Simulation summary

ordered Si0.75Ge0.25 (#115) by DFT (r2SCAN) → elastic constant C33 158.2 GPa, elastic constant C44 78.45 GPa, Poisson's ratio (Hill) 0.213, theoretical Vickers hardness (H_v, empirical model) 9.887 GPa, longitudinal acoustic velocity (polycrystalline average) 7.559 km s⁻¹, isotropic aggregate V_S 4.567 km s⁻¹
MnNi2V3O9 (#36) by PBE+U → cell length a 9.682 Å, unit cell dimension b 5.926 Å, lattice constant c 11.06 Å
BaMgF2Cl2 (#166) by DFT-PBE (remark: doubtful) → harmonic mean of the directional hole effective masses 7.779 m₀
W2MoO9 (#65) by DFT-PBEsol (remark: doubtful: the gap is so narrow that the bands may be inverted) → conduction-band effective mass 0.22 m₀
WMo3Ir2Pt2 (#25) by RPBE → density of states within about 0.2 eV of the Fermi energy 0.520 states/eV per atom
D03 Mn3Ge by DFT-PBE (remark: doubtful) → density of states within about 0.2 eV of the Fermi energy 0.647 states/eV per atom, average Fermi velocity 1.966 10⁵ m/s, spin polarization around the Fermi energy 93.01 %, maximum local spin moment 2.665 Bohr magnetons, relative energy E_rel (reference: P63/mmc structure) -69.19 meV per atom; vs measured: Mn3Ge (D0_19, P63/mmc): ordered moment 2.4 μB (for Mn, 77 K, composition Mn3.4Ge)
ordered Sn0.25Si0.75O2 (#65), at the lattice parameters of GeSi3O8 by DFT-PBE → mean nearest-neighbor separation 1.784 Å, average distance from the Sn site to its 6 nearest neighbors 1.975 Å
Hf2WTiO8 (#12), +1.6% biaxial (010) strain at constant perpendicular cell length by DFT-PBE (remark: doubtful) → density of states within about 0.4 eV of the Fermi energy 0.543 states/eV per atom